(100)-oriented In3Al2AsSb4 surface [C2, monoclinic], 19.8 Å thick film by PET-OMAD-S+D3(BJ) (machine-learned potential) => surface energy 0.88 J/m²
Co8N [Fm-3m], (111) surface, 8.2 Å film by r²SCAN => density of states within about 0.2 eV of the Fermi level 0.749 states/eV per atom, spin polarisation near the Fermi level -60.89 %, largest spin moment on one atom 2.073 μB
SrGa4O7 [Pmn21], neutral Ga vacancy (site 1 of 2), 48-atom cell by PBEsol0 (remark: doubtful) => calculated widest gap near the Fermi level 3.381 eV
ScZrCu4Ga2 [P-6m2, hexagonal] by PET-MAD-S 1.6 (machine-learned potential) => elastic constant C44 58.68 GPa, Poisson's ratio (Hill average) 0.287, longitudinal speed of sound in a polycrystal 5.113 km/s, transverse speed of sound in a polycrystal 2.796 km/s, elastic Debye temperature 375.4 K
ScI3 [R-3, rhombohedral], 2D form, 2 layers thick by HISS => calculated band gap 3.70 eV
Ti3Pd5 [Ibam, orthorhombic] by GGA-PBEsol (remark: doubtful: it relaxed to a cell whose proportions differ from the given one's by over 8%) => density of states within about 0.4 eV of the Fermi level 0.785 states/eV per atom
Nb3Ni5Sb5 [P1, triclinic], Mo_Nb defect (site 1 of 2), 1-in-6 replacement by MS-B86bl => calculated widest gap near the Fermi level 0.401 eV, calculated gap between filled and empty levels 0.000 eV
(100)-oriented RaMnSbF surface [P4/nmm, tetragonal], 4.5 Å thick film by GGA-PBEsol (remark: not the ground state) => work function 3.37 eV
(001)-oriented Sr8Ag surface [I4/mmm, tetragonal], 4.4 Å thick film by HSE (remark: doubtful) => density of states within about 0.2 eV of the Fermi level 0.909 states/eV per atom
RuCo2Al [Fm-3m, cubic] by HSE => magnetic moment 1.23 μB per atom
(11-20)-oriented CsScS2 surface [P63/mmc, hexagonal], 7.7 Å thick film by r2SCAN+rVV10 => electron affinity 1.99 eV
Ga5P2AsSb2 [Imm2, orthorhombic] by MACE-MPA-0 (machine-learned potential) => bulk modulus 60 GPa